## ordered Mg0.5Zn0.5S0.5Se0.5 (Cm)
HSE06 results
mean distance from Zn to its 4 nearest neighbours: 2.432 Å

## ordered Ba2Zn0.75Hg0.25As0.5P1.5 (P1)
PBEsol results
mean distance from Zn to its 4 nearest neighbours: 2.699 Å

## ordered BeMg0.5Zn0.5Ge2N4 (Pm)
HSE06 results
mean distance from Zn to its 4 nearest neighbours: 2.016 Å
mean distance from Mg to its 4 nearest neighbours: 2.021 Å

## Ba3Mg3Au6Zn2Cd (C2)
r2SCAN results
mean distance from Zn to its 4 nearest neighbours: 2.735 Å
mean distance from Cd to its 4 nearest neighbours: 2.810 Å

## CuZnP2O7 (C2/c)
HSE06 results
mean distance from Zn to its 4 nearest neighbours: 2.019 Å

## Mg2Zn3CdSe4Te2 (Cm)
r2SCAN results
mean distance from Zn to its 4 nearest neighbours: 2.553 Å
mean distance from Cd to its 4 nearest neighbours: 2.742 Å

## Zn3Cd2S4Se (P1)
HSE06 results
mean distance from Zn to its 4 nearest neighbours: 2.385 Å

## ordered Mg0.75Zn0.25O (Pm)
PBEsol results
mean distance from Zn to its 4 nearest neighbours: 1.988 Å
mean distance from Mg to its 4 nearest neighbours: 1.973 Å

## MgZn5S2Se4 (Cm)
HSE06 results
mean distance from Zn to its 4 nearest neighbours: 2.440 Å

## ZnHgGeTe4 (C2)
PBEsol results
mean distance from Zn to its 4 nearest neighbours: 2.673 Å

## Zn2HfO4 (C2/m)
HSE06 results
mean distance from Zn to its 4 nearest neighbours: 1.983 Å

## ordered Ag2Zn0.5Cd0.5AlTe4 (C2)
r2SCAN results
mean distance from Zn to its 4 nearest neighbours: 2.655 Å
mean distance from Cd to its 4 nearest neighbours: 2.814 Å

## ordered Zn0.6Hg0.4Se0.4Te0.6 (Cm)
HSE06 results
mean distance from Zn to its 4 nearest neighbours: 2.614 Å

## K2PdZnCdCl8 (Cm)
PBEsol results
mean distance from Zn to its 4 nearest neighbours: 2.327 Å
mean distance from Cd to its 4 nearest neighbours: 2.614 Å

## La4Pd4Zn3Sn (Pm)
r2SCAN results
mean distance from Zn to its 4 nearest neighbours: 2.742 Å
mean distance from Sn to its 4 nearest neighbours: 2.782 Å

## Cd4ZnHgTe6 (P1)
HSE06 results
mean distance from Zn to its 4 nearest neighbours: 2.684 Å

## ordered Sr2Zn0.5Cd0.5O3 (C2/m)
PBEsol results
mean distance from Zn to its 4 nearest neighbours: 2.014 Å
mean distance from Cd to its 4 nearest neighbours: 2.164 Å

## ordered Zn1.5Cd0.5GePbAs4 (C2)
r2SCAN results
mean distance from Zn to its 4 nearest neighbours: 2.460 Å
mean distance from Cd to its 4 nearest neighbours: 2.606 Å

## Cd2Hg2Mg5ZnSe10 (Pm)
PBEsol results
mean distance from Zn to its 4 nearest neighbours: 2.496 Å
mean distance from Mg to its 4 nearest neighbours: 2.578 Å

## Mg2Hg2ZnCd3S8 (Pm)
HSE06 results
mean distance from Zn to its 4 nearest neighbours: 2.397 Å
mean distance from Cd to its 4 nearest neighbours: 2.544 Å

## ordered ZnCuSn1.5Si0.5P4 (C2)
r2SCAN results
mean distance from Zn to its 4 nearest neighbours: 2.359 Å
mean distance from Cu to its 4 nearest neighbours: 2.281 Å

## Cu4ZnCdSn2S8 (C2)
HSE06 results
mean distance from Zn to its 4 nearest neighbours: 2.372 Å
mean distance from Cd to its 4 nearest neighbours: 2.519 Å

## MgZnHfO4 (Cm)
HSE06 results
mean distance from Zn to its 4 nearest neighbours: 1.987 Å
mean distance from Mg to its 4 nearest neighbours: 1.968 Å

## Ca3Nb3Ir6Al2Zn (F222)
r2SCAN results
mean distance from Zn to its 4 nearest neighbours: 2.609 Å